First-principles data

compound  case  theory  remark  result
amorphous 1:1:2 indium-gallium-zinc oxide  Ga atom (bonded to 6 O at 1.92 to 2.17 Å), defect-free, quenched sample 2  LAK on r2SCAN geometries  such values missed their lab check; a learned potential made the glass  quadrupole interaction constant C_Q of the ⁷¹Ga nucleus -8.8 MHz
underdense amorphous InGaZnO4 of density 4.75 g/cm³  Ga atom (bonded to 4 O; 3.62 Å from the defect) at an O vacancy (charge +2; the missing O was bonded to 2 In and 2 Zn; nearest metals Zn at 1.9 Å, Zn at 2.3 Å, In at 2.3 Å, In at 3.0 Å and Zn at 3.3 Å)  LAK on r2SCAN geometries  such values missed their lab check; a learned potential made the glass; the structure isn't a minimum in HSE06; includes a lasting rearrangement of the glass  quadrupole interaction constant C_Q of the ⁷¹Ga nucleus 27.1 MHz
amorphous Ga2O3  Ga atom (bonded to 4 O; 2.65 Å from the defect) at interstitial H (charge +1; as a hydroxyl; nearest metals Ga at 2.4 Å, Ga at 2.5 Å, Ga at 2.6 Å, Ga at 2.6 Å and Ga at 2.7 Å)  HSE06 on r2SCAN geometries  such values missed their lab check; a learned potential made the glass  quadrupole interaction constant C_Q of the ⁷¹Ga nucleus 38.7 MHz
amorphous 2:1:1 indium-gallium-zinc oxide  Ga atom (with a share of the trapped electrons; neighbours O at 1.89, 2.01 and 2.06 Å; nearest metal Ga at 2.63 Å; 1.43 Å from the defect) at an O vacancy (charge 0; the missing O was bonded to 2 Ga and 1 Zn; nearest metals Ga at 1.4 Å, Ga at 1.5 Å, Zn at 2.1 Å, Ga at 2.8 Å and Ga at 3.7 Å)  DFT-r2SCAN  such values missed their lab check; a learned potential made the glass  quadrupole interaction constant C_Q of the ⁷¹Ga nucleus -31.3 MHz; EFG tensor asymmetry 0.63
amorphous 2:2:1 indium-gallium-zinc oxide  Ga atom (bonded to 4 O at 1.82 to 1.89 Å) (the higher in coupling of 2 such), defect-free, quenched sample 7  HSE06 on r2SCAN geometries  such values missed their lab check; a learned potential made the glass  quadrupole interaction constant C_Q of the ⁷¹Ga nucleus 16.3 MHz
amorphous Ga-Zn oxide (Ga:Zn = 2:1)  Ga atom (bonded to 4 O; 3.30 Å from the defect) at an O vacancy holding two H (charge 0; as two H on metals; the missing O was bonded to 3 Ga; nearest metals Ga at 1.6 Å, Ga at 2.2 Å, Ga at 3.1 Å, Zn at 3.2 Å and Ga at 3.3 Å)  LAK on r2SCAN geometries  such values missed their lab check; a learned potential made the glass  quadrupole interaction constant C_Q of the ⁷¹Ga nucleus -13.4 MHz
amorphous 2:1:2 indium-gallium-zinc oxide  Ga atom (with a share of the trapped electrons; neighbours O at 1.91, 1.96 and 1.99 Å; nearest metal Ga at 2.54 Å; 1.62 Å from the defect) at an O vacancy (charge 0; the missing O was bonded to 1 In and 2 Ga; nearest metals Ga at 1.6 Å, Ga at 1.6 Å, In at 2.7 Å, Ga at 3.2 Å and Zn at 3.3 Å)  LAK on r2SCAN geometries  such values missed their lab check; a learned potential made the glass  quadrupole interaction constant C_Q of the ⁷¹Ga nucleus 21.8 MHz; EFG tensor asymmetry 0.80
amorphous 1:3:2 indium-gallium-zinc oxide  Ga atom (bonded to 4 O at 1.83 to 1.91 Å), defect-free, quenched sample 2  LAK on r2SCAN geometries  such values missed their lab check; a learned potential made the glass  quadrupole interaction constant C_Q of the ⁷¹Ga nucleus -14.8 MHz
amorphous 1:2:1 indium-gallium-zinc oxide  Ga atom (bonded to 4 O; 3.48 Å from the defect) at interstitial H (charge -1; as H on metal; nearest metals Zn at 1.5 Å, Ga at 2.1 Å, In at 3.3 Å, Zn at 3.4 Å and Ga at 3.5 Å)  DFT-r2SCAN  such values missed their lab check; a learned potential made the glass; usually not the lowest form at this charge; includes a lasting rearrangement of the glass  quadrupole interaction constant C_Q of the ⁷¹Ga nucleus 26.7 MHz; EFG tensor asymmetry 0.10
amorphous In-Ga oxide (In:Ga = 2:1)  Ga atom (bonded to 6 O; 2.64 Å from the defect) at interstitial H (charge -1; as a hydroxyl; nearest metals Ga at 2.4 Å, In at 2.5 Å, Ga at 2.6 Å, In at 2.6 Å and In at 2.7 Å)  LAK on r2SCAN geometries  such values missed their lab check; a learned potential made the glass; metals trap two of the electrons, and in HSE06 such forms are almost never as stable as charge +1  quadrupole interaction constant C_Q of the ⁷¹Ga nucleus 11.8 MHz
amorphous In-Ga mixed oxide with a molar In-to-Ga ratio of 1:2  Ga atom (bonded to 5 O; to 6 O without the defect; 2.24 Å from the defect) at an O vacancy holding one H (charge +1; as H on metal; the missing O was bonded to 4 Ga; nearest metals Ga at 1.8 Å, Ga at 2.0 Å, Ga at 2.2 Å, Ga at 2.2 Å and Ga at 3.3 Å)  DFT-r2SCAN  such values missed their lab check; a learned potential made the glass  quadrupole interaction constant C_Q of the ⁷¹Ga nucleus 20.6 MHz; EFG tensor asymmetry 0.76
amorphous In-Ga mixed oxide with a molar In-to-Ga ratio of 1:1  Ga atom (bonded to 5 O; 3.71 Å from the defect) at an O vacancy holding two H (charge 0; as two H on metals; the missing O was bonded to 1 In and 2 Ga; nearest metals Ga at 1.9 Å, Ga at 2.0 Å, In at 2.2 Å, In at 3.2 Å and Ga at 3.2 Å)  LAK on r2SCAN geometries  such values missed their lab check; a learned potential made the glass  quadrupole interaction constant C_Q of the ⁷¹Ga nucleus 16.5 MHz
amorphous 1:4:1 indium-gallium-zinc oxide  Ga atom (neighbours O at 1.89, 1.94, 1.94 and 2.20 Å; H at 1.57 Å; nearest metal Ga at 2.86 Å; 1.57 Å from the defect) at an O vacancy holding two H (charge 0; as two H on metals; the missing O was bonded to 1 In and 2 Ga; nearest metals Ga at 2.1 Å, Ga at 2.4 Å, In at 2.5 Å, Ga at 2.9 Å and Ga at 3.3 Å)  HSE06 on r2SCAN geometries  such values missed their lab check; a learned potential made the glass  quadrupole interaction constant C_Q of the ⁷¹Ga nucleus 25.0 MHz; EFG tensor asymmetry 0.28
amorphous In-Ga-Zn oxide (In:Ga:Zn = 1:3:6)  Ga atom (bonded to 4 O; 2.68 Å from the defect) at an O vacancy (charge +2; the missing O was bonded to 1 In, 1 Ga and 1 Zn; nearest metals Ga at 2.3 Å, Zn at 2.4 Å, In at 2.5 Å, Ga at 2.7 Å and Zn at 3.2 Å)  DFT-r2SCAN  such values missed their lab check; a learned potential made the glass; the sign means little, as η is near 1  quadrupole interaction constant C_Q of the ⁷¹Ga nucleus 13.3 MHz; EFG tensor asymmetry 0.94